1. yttrium niobate [Pmc2_1]: MACE-MPA-0 (machine-learned potential) (remark: without LO-TO splitting) top optical phonon 720 cm-1; vs experimental value: YNbO4 (M fergusonite (monoclinic), C2/c): highest zone-centre phonon = 815 cm⁻¹ (powder, Raman-active modes only, Raman spectroscopy)
2. Tl3AsO3 [R3m]: r²SCAN energy of formation -0.95 eV/atom